Computed values

TPSS run on AuRb3Br2 (space group I4/mmm) finished: computed band gap = 3.2 eV
r²SCAN run on barium aluminum niobate (Ba2AlNbO6) (space group Fm-3m), -1.2% uniaxial strain along [111] finished: lowest optical phonon at the zone centre (negative if imaginary) = 139.2 cm⁻¹, mean electronic relative permittivity = 4.535, long-wavelength refractive index (mean over directions) = 2.130, birefringence (extraordinary less ordinary index) = -0.005
GAM run on L12 Pt3V, +1.5% uniaxial strain along [001] (remark: without LO-TO splitting) finished: highest zone-center phonon = 207 cm⁻¹
GGA-PBEsol run on GaRh2Li (space group Fm-3m) (remark: without LO-TO splitting) finished: highest zone-center phonon = 454 cm⁻¹
GGA-PBEsol run on MgLaPd2 (space group R-3m) finished: computed band gap = 0.0 eV
PBEsol+DMFT run on SnMnCu2OSe3 (space group Cm) finished: largest lasting moment of a d shell in the paramagnet = 4.535 μB, largest instantaneous moment of a d shell = 4.576 μB
mBJ run on Ca6SeS5 (space group P-62m) finished: electron effective mass = 0.61 electron masses
GLLB-SC run on Ge2SSe3 (space group Cm), -1.2% biaxial strain in the (001) plane finished: computed band gap = 2.2 eV
vdW-DF2 run on Sr2AsCl (space group R-3m), +2% biaxial strain in the (0001) plane finished: volume = 34 Å³ per atom
HSE03 run on Ag2ZnAuLa2 (space group Cm) finished: volume = 24 Å³ per atom
PET-OMat-S (machine-learned potential) run on Na2KCsTe2 (space group P4mm), -1.2% biaxial strain in the (110) plane finished: volume = 38 Å³ per atom
PBEsol+D3 run on In2Zn5S8 (space group I-4m2) finished: electron effective mass = 0.17 electron masses
PET-MAD-S 1.6 (machine-learned potential) run on La2BaSe3 (space group P-3m1), +3.6% shear strain between [11-20] and [0001] (remark: without LO-TO splitting) finished: highest zone-center phonon = 182 cm⁻¹
r²SCAN run on ZnAg2Mg3 (space group Cmmm) finished: volume = 18 Å³ per atom
HSE run on Li3Cs2At5 (space group C2/m) finished: shortest distance from At to its first shell of neighbours = 2.801 Å, longest distance from At to its first shell of neighbours = 2.858 Å
HSE run on scandium monogermanide (ScGe) (space group Cmcm), +4.5% shear strain between [001] and [100] finished: density of states within about 0.2 eV of the Fermi level = 0.391 states/eV per atom, mean Fermi velocity = 5.808 10⁵ m/s, energy relative to the unstrained cell = 12.77 meV/atom, shear stress = 4.800 GPa